DFT results

Q: What does LDA give for As substituting for S in WSTe in F-43m (1 in 16) (remark: doubtful: it includes the strain energy of another functional's geometry)?
A: The energy of substitution is 1.76 eV.

Task: estimate the OFR2 result for an In-on-Tl substitution in AgCl6Li2Tl in R3, rhombohedral (1 in 4) (remark: doubtful: it includes the strain energy of another functional's geometry).
Answer: energy of substitution -1.83 eV

Q: What does PET-MAD-S 1.6 (machine-learned potential) give for Cd substituting for In (site 1 of 2) in Pd12In3Sn in P4/mmm (1 in 6)?
A: The energy of substitution is 0.74 eV.

Q: What does HSE06 give for a P-on-Te substitution (site 1 of 2) in Ag2Ga2STe3 in C2, monoclinic (1 in 12) (remark: doubtful: it includes the strain energy of another functional's geometry)?
A: The energy of substitution is 1.32 eV.